First-principles data

Nb8SnAu3C4 (space group Imm2, orthorhombic) was studied in r2SCAN meta-GGA, where its density equals 10.25 g/cm³, its mean distance to the nearest neighbour equals 2.365 Å, its lattice constant a equals 3.172 Å, its lattice constant b equals 27.96 Å, its lattice constant c equals 5.482 Å and its mean distance from Au to its 12 nearest neighbours equals 3.049 Å. Within r²SCAN+SOC, Ga_Cd (site 1 of 3) in Cd3Zn3Se2Te4 (space group P3m1, trigonal) (1-in-12 replacement) (remark: doubtful: it includes the strain energy of another functional's geometry) is found to have a substitution energy of 0.99 eV. Ti3In (001) (space group Pmmn, orthorhombic) (10.5 Å thick) was studied in HSE06 hybrid DFT, where its work function equals 4.14 eV. The (110) surface of Ba2Mg3Pt2 (space group C2/m) (12.0 Å film) was studied in r2SCAN meta-GGA, where its mean distance to the nearest neighbour equals 2.805 Å, its distance between the film's outermost nuclei equals 11.26 Å and its shortest distance between two atoms equals 2.621 Å. W_Cr (site 1 of 2) in Cr3Mn3O8 (space group C2/m, monoclinic) (1-in-6 replacement) was studied in PBEsol+U (remark: not the ground state), where its net spin moment of the cell equals 42.03 μB and its largest spin moment on one atom equals 4.611 μB. Within r²SCAN+D3(BJ)-ATM, Nb4InTe4Se4 (space group F-43m, cubic) (remark: doubtful: it includes the strain energy of another functional's geometry) is found to have an energy of formation of -0.75 eV per atom. Within r2SCAN meta-GGA, K_Sr in BaSrPtZn (space group R3m, rhombohedral) (1-in-7 replacement) is found to have a lattice constant a of 4.474 Å, a lattice constant c of 24.65 Å, a mean distance from the doped site to its 6 nearest neighbours of 3.432 Å and a change in volume per atom of 0.531 %. Within MACE-MPA-0 (machine-learned potential), Ni4CuSn (space group C2/m) is found to have a bulk modulus of 152 GPa. Mg2Cd2Zn4AsTe7 (space group P1, triclinic) (short dopant–dopant distance) was studied in DFT (PBEsol) (remark: doubtful), where its net spin moment of the cell equals 0.169 μB, its largest spin moment on one atom equals 0.014 μB and its interaction energy of the pair (negative for attraction) equals 0.006 eV. In experiments on CdP2 (phase not stated), the band gap is 2.02 eV. Within DD-r²SCANH, CdP2 (space group Pna21) is found to have a computed widest gap near the Fermi level of 2.220 eV and a computed gap between filled and empty levels of 2.220 eV. Within r2SCAN meta-GGA, Ga substituting for Si (site 8 of 10) in SnSi5 (space group P1) (1 in 30) is found to have a substitution energy of 0.25 eV. Ca2IrPdZn (100) (space group Imm2, orthorhombic) (6.2 Å thick) was studied in DFT (PBEsol), where its work function equals 3.60 eV.